Computed values

Pt3Te2 (R32) / r2SCAN / crystal density 13.12 g/cm³ / signed distance to the hull of all other phases (positive above) 42 meV atom⁻¹ / atomisation energy per atom 4.58 eV/atom / DOS at the Fermi level 0.31 per eV per atom
HfAuGa (P6_3mc, no. 186) / r2SCAN / crystal density 13.52 g/cm³ / signed distance to the hull of all other phases (positive above) -38 meV atom⁻¹ / atomisation energy per atom 4.79 eV/atom / DOS at the Fermi level 0.25 per eV per atom